* Y4RhCu2Zn (R-3m, rhombohedral): DFT-r2SCAN unscreened plasma energy of free electrons 4.48 eV, least unscreened plasma energy over polarisations 4.24 eV, lowest plasmon 12.17 eV, plasmonic quality −ε1/ε2 at 633 nm 0.15, sunlight absorbed by an opaque piece 42 %, daylight through a 10 nm film 42 %
* Ta4CrRu3 (P4/mmm): DFT-r2SCAN unscreened plasma energy of free electrons 4.24 eV, least unscreened plasma energy over polarisations 3.45 eV, lowest plasmon 16.42 eV, sunlight absorbed by an opaque piece 42 %, daylight through a 10 nm film 16 %, width of hyperbolic range 0.00 eV